First-principles data

Crystal; Space group; Case; Theory; Result
sodium beryllium phosphide NaBeP; P63/mmc; (11-20) face, 9.2 Å thick; SOGGA; surface formation energy 1.10 J m⁻²
La3Ag2Al7 intermetallic; R-3m; -; DFT-PBEsol; volume per atom 20.7 Å^3/atom
sodium gold lead telluride NaAuPbTe2; P-1; Sc(Pb) defect, substitution level 1/6; r²SCAN+rVV10; substitution energy E_sub -1.38 eV
Cd2OSe; I-42d; -; hybrid DFT (HSE06); E_f -0.84 eV/atom